First-principles data

| formula | case | method | remark | result |
|---|---|---|---|---|
| hydroxylated monoclinic ZrO2(-111), with 4.5 bridging OH per nm² | reaction O-Zr(C5H5)(NMe2)2* + H2O → O-Zr(C5H5)(NMe2)(OH)* + HNMe2 (co-reactant's ligand exchange; following O-H* + ZrCp(NMe2)3 → O-Zr(C5H5)(NMe2)2* + HNMe2; the grafted Zr is bonded to two O of the surface), 1.33 nm² cell | transition-state theory on ωB97M-V//r²SCAN+rVV10 | r2SCAN+rVV10 missed its lab check on barriers; a higher saddle may lie on the way; the barrier may be largely the molecule's release from another site | lg(r/s⁻¹) per free surface site, gas → TS, 1 Torr, 300 °C -4.3; lg(r/s⁻¹) per free surface site, gas → TS, 1 Torr, 400 °C -3.4; common logarithm of the rate constant in s⁻¹ for the adsorbed reactant to cross the barrier at 100 °C -10.7; common logarithm of the rate constant in s⁻¹ for the adsorbed reactant to cross the barrier at 200 °C -5.8; common logarithm of the rate constant in s⁻¹ for the adsorbed reactant to cross the barrier at 300 °C -2.6; common logarithm of the rate constant in s⁻¹ for the adsorbed reactant to cross the barrier at 400 °C -0.3 |
| Cl-terminated Ge(001)-(2×1) except at the reaction site | reaction Si3H8(g) → Si2H5* + SiH3* (dissociative adsorption) at the two atoms of one dimer (bare Ge and bare Ge), slab model with a 2.56 nm² lateral cell | transition-state theory on HSE06-D3(BJ)//r²SCAN+rVV10 | r2SCAN+rVV10 missed its lab check on barriers; one fragment hasn't reached its own site | lg(r/s⁻¹) per free surface site, gas → TS, 1 Torr, 500 °C 4.1; common logarithm of the rate constant in s⁻¹ for the adsorbed reactant to cross the barrier at 300 °C 9.2; common logarithm of the rate constant in s⁻¹ for the adsorbed reactant to cross the barrier at 400 °C 9.5; common logarithm of the rate constant in s⁻¹ for the adsorbed reactant to cross the barrier at 500 °C 9.8 |
| Cl-terminated Si(001)-(2×1) | reaction SiCl2(g) + Cl* → SiCl3* (insertion in a surface bond) at a surface Ge atom next to Ge, slab model with a 2.36 nm² lateral cell | transition-state theory on ωB97M-V//r²SCAN+rVV10 | not checked against measurements | lg(r/s⁻¹) per free surface site, gas → TS, 1 Torr, 400 °C 0.3; lg(r/s⁻¹) per free surface site, gas → TS, 1 Torr, 600 °C 0.6; lg(r/s⁻¹) per free surface site, gas → TS, 1 Torr, 800 °C 0.8; lg(r/s⁻¹) per free surface site, gas → TS, 1 Torr, 1000 °C 1.0; common logarithm of the rate constant in s⁻¹ for the adsorbed reactant to cross the barrier at 400 °C 8.9; common logarithm of the rate constant in s⁻¹ for the adsorbed reactant to cross the barrier at 600 °C 9.6 |
| amorphous SiO2 with an areal OH density of 4.1 groups/nm² | reaction O-SiH2(NHtBu)* + H2O → O-SiH2(OH)* + tBuNH2 (co-reactant's ligand exchange; following O-H* + SiH2(NHtBu)2 → O-SiH2(NHtBu)* + tBuNH2; the grafted Si is bonded to one O of the surface), slab model with a 1.45 nm² lateral cell | transition-state theory on ωB97M-V//r²SCAN+rVV10 with a CCSD(T) cluster correction | r2SCAN+rVV10 missed its lab check on barriers; a higher saddle may lie on the way; one patch of a glass that a learned potential made | lg(r/s⁻¹) per free surface site, gas → TS, 1 Torr, 100 °C 4.3; lg(r/s⁻¹) per free surface site, gas → TS, 1 Torr, 200 °C 4.0; lg(r/s⁻¹) per free surface site, gas → TS, 1 Torr, 300 °C 3.8; lg(r/s⁻¹) per free surface site, gas → TS, 1 Torr, 400 °C 3.7; common logarithm of the rate constant in s⁻¹ for the adsorbed reactant to cross the barrier at 100 °C 10.1; common logarithm of the rate constant in s⁻¹ for the adsorbed reactant to cross the barrier at 200 °C 10.8 |
| clean Si(001)-2×1 at an in-plane strain of −1.5% | reaction SiH3CH3(g) → SiH2CH3* + H* (dissociative adsorption) at the two atoms of one dimer (bare Si and bare Si), slab model with a 2.29 nm² lateral cell | transition-state theory on RPBE//r²SCAN+rVV10 | r2SCAN+rVV10 missed its lab check on barriers | lg(r/s⁻¹) per free surface site, gas → TS, 1 Torr, 400 °C -1.1; lg(r/s⁻¹) per free surface site, gas → TS, 1 Torr, 600 °C -0.4; lg(r/s⁻¹) per free surface site, gas → TS, 1 Torr, 800 °C 0.1; lg(r/s⁻¹) per free surface site, gas → TS, 1 Torr, 1000 °C 0.5 |
| β-Si3N4(0001) with 6.0 NH2 and 6.0 NH per nm² | reaction N-SiCl3* + H → N-SiCl2* + HCl (ligand's removal by a hydrogen atom; following N-H* + SiCl4 → N-SiCl3* + HCl; the grafted Si is bonded to one NH of the surface), 1.50 nm² cell | transition-state theory on HSE06-D3(BJ)//r²SCAN+rVV10 | not checked against measurements; a lower path may exist | lg(r/s⁻¹) per free surface site, gas → TS, 1 Torr, 100 °C -3.7; lg(r/s⁻¹) per free surface site, gas → TS, 1 Torr, 200 °C -1.7; lg(r/s⁻¹) per free surface site, gas → TS, 1 Torr, 300 °C -0.5; lg(r/s⁻¹) per free surface site, gas → TS, 1 Torr, 400 °C 0.4 |
| Si(001)-(2×1):H with one Sn atom in the nearest like top-layer position not directly bonded to the reaction site, which is itself not part of the H coverage | reaction SiHCl3(g) → SiHCl2* + Cl* (dissociative adsorption) at the two atoms of one dimer (bare Si and bare Si), slab model with a 2.36 nm² lateral cell | transition-state theory on r²SCAN+rVV10 | this method missed its lab check on barriers | lg(r/s⁻¹) per free surface site, gas → TS, 1 Torr, 400 °C 2.1; lg(r/s⁻¹) per free surface site, gas → TS, 1 Torr, 600 °C 1.9; lg(r/s⁻¹) per free surface site, gas → TS, 1 Torr, 800 °C 1.9; lg(r/s⁻¹) per free surface site, gas → TS, 1 Torr, 1000 °C 1.9; common logarithm of the rate constant in s⁻¹ for the adsorbed reactant to cross the barrier at 400 °C 10.5; common logarithm of the rate constant in s⁻¹ for the adsorbed reactant to cross the barrier at 600 °C 10.8 |
| amorphous HfO2 film surface carrying 6.7 fluorine atoms per nm² | ligand transfer F* + BCl3 → Cl* + BFCl2, which hands Cl to a top Hf atom (originally bonded to 5 F and 1 O), periodic surface cell, 1.19 nm² in area | transition-state theory on rev-vdW-DF2//r²SCAN+rVV10 | r2SCAN+rVV10 missed its lab check on barriers; a higher saddle may lie on the way; a lower path may exist; much of the barrier may be the way back from a partly reacted state; one patch of a glass that a learned potential made; the barrier may be largely the molecule's release from another site; the surface is metastable, as it has a lower form | log10 of the pseudo-first-order rate constant in s⁻¹ per free site, from the gas at 1 Torr and 150 °C 0.6; log10 of the pseudo-first-order rate constant in s⁻¹ per free site, from the gas at 1 Torr and 250 °C 0.7; log10 of the pseudo-first-order rate constant in s⁻¹ per free site, from the gas at 1 Torr and 350 °C 0.9; lg(k/s⁻¹) at 150 °C, reactant already adsorbed 1.3; lg(k/s⁻¹) at 250 °C, reactant already adsorbed 3.7; lg(k/s⁻¹) at 350 °C, reactant already adsorbed 5.3 |